Calculated properties

With r2SCAN+U, we obtain for triclinic iron tetrapolyvanadate (P-1) a total magnetic moment per atom of 0.00 μB/atom.